First-principles data

| formula | case | method | remark | result |
|---|---|---|---|---|
| AlF3(ads) → AlF2(ads) + F(ads) on the Rh(111) surface | - | RPBE//rev-vdW-DF2 | this method puts whole depositions too far uphill | Δ_rE for separately adsorbed species 1.09 eV |
| scission of surface-bound MoO(OH)I2 into surface-bound MoOI2 and OH on Mo(110) | - | optB88-vdW//rev-vdW-DF2 | this method puts whole depositions too far uphill | Δ_rE for separately adsorbed species -0.23 eV |
| the reaction CH3CH2CC* → CH3CHCC* + H* on Co/Si-terminated CoSi2(110) | - | optB88-vdW//rev-vdW-DF2 | not checked against measurements | Δ_rE for separately adsorbed species 0.31 eV |
| surface step SiHF3(ads) → SiHF2(ads) + F(ads) on CsCl-structured RuSi(110) with mixed Ru/Si termination | - | RPBE//rev-vdW-DF2 | not checked against measurements; a pose with a barely broken bond is lower | Δ_rE for separately adsorbed species -0.23 eV |
| surface reaction cyclo[CH(CH2CH3)CH2CH2CH2CH2](ads) → cyclo[C(CH2CH3)CH2CH2CH2CH2](ads) + H(ads) on Ir(111) | - | r2SCAN+rVV10//rev-vdW-DF2 | not checked against measurements | Δ_rE for separately adsorbed species 0.01 eV |
| hydroxylated monoclinic ZrO2(001), with 7.5 bridging OH per nm² | reaction O-H* + O-HfCl3* → (O)2HfCl2* + HCl (later ligand exchange; following O-H* + HfCl4 → O-HfCl3* + HCl; the grafted Hf is bonded to two O and one OH of the surface), 1.07 nm² cell | ωB97M-V//r2SCAN+rVV10 | not checked against measurements | energy change of reaction, final state = separated products 2.47 eV; best-site reaction energy, products separated 1.67 eV; reaction energy to the adsorbed products, before desorption 1.97 eV; desorption energy of the gas-phase product 0.50 eV |
| amorphous HfO2 surface with an OH density of 6.7 nm⁻² | reaction Si(nBu)(OH)3 → Si(nBu)(OH)2* + OH* (Si(nBu)(OH)3 = butyltrihydroxysilane), 1.19 nm² cell | optB88-vdW//r2SCAN+rVV10 | not checked against measurements; one patch of a glass that a learned potential made; other bonds change too | reaction energy from the separated reactants to the adsorbed products -1.14 eV |
| the reaction CCHCCHO* → CCHCCO* + H* on Ru(10-15) | - | rev-vdW-DF2 | not checked against measurements | Δ_rE for separately adsorbed species 0.12 eV |